Calculated properties

[DFT (r2SCAN)] TiN (titanium nitride) in Fm-3m, iodine interstitial migration, at rest I takes a site of N and pushes that atom out, at the highest saddle for diffusion in three dimensions, I next to 3 N and 3 Ti, host N/Ti displaced off the lattice sites: shortest iodine-nitrogen distance = 2.01 Å, shortest iodine-titanium distance = 2.38 Å, off-center displacement of I from the vacancy at the nearest ideal Ti site = 1.18 Å, shortest I–V_N distance = 1.3 Å